Task: estimate the LAK on r2SCAN geometries result for an O atom (bonded to 3 Ga; 3.67 Å from the defect) at interstitial H (charge -1; as H on metal; nearest metals Zn at 1.6 Å, Ga at 1.8 Å, Ga at 2.7 Å, Ga at 2.8 Å and Ga at 2.8 Å) in a-GaZnO (Ga:Zn = 5:1) (remark: such values missed their lab check; a learned potential made the glass; usually not the lowest form at this charge).
Answer: ¹⁷O C_Q 5.10 MHz

Q: What does DFT (r2SCAN) give for an O atom (neighbours Ga at 1.84 Å (which has 4 O), Ga at 1.89 Å (4 O), Ga at 2.24 Å (5 O); 3.41 Å from the defect) at an O vacancy holding one H (charge +1; as H on metal; the missing O was bonded to 3 Ga; nearest metals Ga at 1.8 Å, Ga at 2.0 Å, Ga at 2.1 Å, Ga at 3.1 Å and Ga at 3.6 Å) in amorphous In-Ga oxide (In:Ga = 1:5) (remark: such values missed their lab check; a learned potential made the glass)?
A: The ¹⁷O C_Q is 5.56 MHz and the electric-field-gradient (EFG) asymmetry η is 0.85.

Task: estimate the LAK on r2SCAN geometries result for an O atom (bonded to 2 Ga and 1 Zn at 1.86 to 1.95 Å) in amorphous InGaZnO_x (In/Ga/Zn molar ratio 2/3/1) (defect-free, quenched sample 7) (remark: such values missed their lab check; a learned potential made the glass).
Answer: ¹⁷O C_Q 4.83 MHz

Task: estimate the r2SCAN with semicore states result for an O atom (bonded to 2 Ga and 1 Zn at 1.85 to 1.98 Å) in a-GaZnO (Ga:Zn = 2:1) (defect-free, quenched sample 6) (remark: such values missed their lab check; a learned potential made the glass; the sign means little, as η is near 1).
Answer: ¹⁷O C_Q -5.27 MHz

Task: estimate the HSE06 on r2SCAN geometries result for an O atom (bonded to 2 Ga and 1 Zn; 3.30 Å from the defect) at an O vacancy (charge 0; the missing O was bonded to 2 In and 2 Ga; nearest metals Ga at 1.8 Å, In at 1.9 Å, Ga at 2.4 Å, In at 2.6 Å and Ga at 3.4 Å) in amorphous InGaZnO4 of low density (5.53 g/cm³) (remark: such values missed their lab check; a learned potential made the glass).
Answer: ¹⁷O C_Q 4.76 MHz

Q: What does HSE06 on r2SCAN geometries give for an O atom (bonded to 2 Ga and 1 Zn; 3.60 Å from the defect) at an O vacancy (charge 0; the missing O was bonded to 2 Ga and 1 Zn; nearest metals Ga at 1.6 Å, Ga at 1.8 Å, Zn at 2.5 Å, Zn at 3.0 Å and Zn at 3.4 Å) in a-GaZnO (Ga:Zn = 1:5) (remark: such values missed their lab check; a learned potential made the glass)?
A: The ¹⁷O C_Q is 5.42 MHz.